First-principles data

[DFT-r2SCAN] Ti6TaIn5 in Cmmm, no. 65, (010) slab, 6.6 Å thick film: surface energy = 1.4 J/m2
[DFT-PBEsol] Y2ZnAl in P4/mmm, no. 123, neutral yttrium vacancy defect, 32-atom supercell, elemental reference states: defect formation energy = 2.4 eV
[DFT-PBEsol] LaNiBi in F-43m, no. 216, (110) slab, 9.4 Å thick film: surface energy = 1.0 J/m2
[HSE12s] CoPt in P4/nmm, no. 129, (100) slab, 10.7 Å thick film: theoretical band gap = 0.0 eV; vs measured: bulk CoPt (P4/mmm): band gap = 0 eV (metallic, no gap)